Calculated properties

hexagonal Bi₂Si₃O₉ [No. 176] by r2SCAN with spin-orbit coupling → r2SCAN spin splitting at the valence band maximum 0.000 meV, linear spin-splitting coefficient at the valence band maximum (r2SCAN) 0.00 eV Å, Rashba-like share of the spin pattern at the top of the valence band (r2SCAN meta-GGA) 0.00 %, CB-edge spin splitting Δc from r2SCAN 0.000 meV, r2SCAN k-linear spin-splitting coefficient at the CBM 0.00 eV Å